Calculated properties

Compound  Symmetry  Case  Theory  Theoretical band gap [eV]
PSSc  P4/nmm  using the ScAsS cell parameters  LAK  0.00
O<sub>6</sub>SeSrZr  P312  using the SrZrTeO<sub>6</sub> cell parameters  evGW0@r²SCAN  4.16
InAl2NP2  Imm2  -  MS2  1.28
SnSi7  R3  -  GFN1-xTB (tight binding)  0.00